Simulation summary

Q: What does r2SCAN+rVV10 give for a neutral missing oxygen atom (V_{O}) (site 3 of 5) in MgHf2O5 [Cmc21] (32-atom host supercell)?
A: The theoretical largest energy gap near the Fermi level is 2.694 eV and the theoretical HOMO-LUMO gap is 2.387 eV.

Task: estimate the DFT-r2SCAN result for a hafnium-on-lanthanum substitution (Hf_{La}) (next to 3 Pt) in La8IrPt5 [I-4] (12.5% Hf doping).
Answer: lattice parameter along the a axis 8.950 angstrom, c-axis length 9.245 angstrom, mean distance between the dopant and its 3 nearest neighbours 2.777 angstrom and change in average atomic volume -3.067 %

Q: What does DFT-PBEsol give for the (11-20) facet of Ti4SiC2Sb [P-6m2] (film thickness 6.2 Å)?
A: The γ_surf is 2.17 J/m2.

Q: What does HISS+SOC give for the (1 1 0) facet of ScPdAuZn [F-43m] (film thickness 9.0 Å)?
A: The E_vac − E_F is 4.16 eV.

Task: estimate the TPSS result for AgAl7 [R-3m].
Answer: mean density of states in a window of roughly ±0.4 eV centred on E_F 0.353 states/eV per atom

Q: What does PET-OMat-S (machine-learned potential) give for the (11-20) facet of erbium oxyselenide [P-3m1] (film thickness 3.7 Å)?
A: The γ_surf is 0.90 J/m2.

Task: estimate the DFT-PBEsol result for the (0 1 0) facet of VW2Si6 [Immm] (film thickness 7.8 Å).
Answer: mean nearest-neighbor separation 2.516 angstrom, film thickness measured between the outermost atomic centers 6.396 angstrom and minimum nearest-neighbour distance 2.474 angstrom

Task: estimate the SOGGA result for a thin (010)-oriented layer of SrAu2AgGe (thickness ≈ 9 Å, indexed as {100} in the underlying tetragonal cell, Sn substituted for the outermost Ge).
Answer: mean density of states in a window of roughly ±0.2 eV centred on E_F 0.488 states/eV per atom

Q: What does DFT-HSE06 give for a thin (110)-oriented layer of ordered Ta1.5Nb0.5Mn (thickness ≈ 9 Å, indexed as {110} in the underlying cubic cell, Co substituted for the outermost Mn)?
A: The E_vac − E_F is 4.51 eV.

Q: What does HSE06+D3(BJ) give for a hafnium-on-tantalum substitution (Hf_{Ta}) in 2H-tantalum disulphide [P63/mmc] (7.14% Hf doping) (remark: doubtful: the cells may differ in a second way, such as a distortion that only some of them made, so their differences needn't come from the stated change)?
A: The mean density of states in a window of roughly ±0.4 eV centred on E_F is 0.360 states/eV per atom.

Task: estimate the DFT-PBEsol result for ordered Sc2Si0.5Ge1.5O7 [P1].
Answer: conduction-band effective mass 0.70 mₑ

Task: estimate the DFT-r2SCAN result for Cu4InGaAl2S8 [Amm2].
Answer: volume 19.0 Å3/atom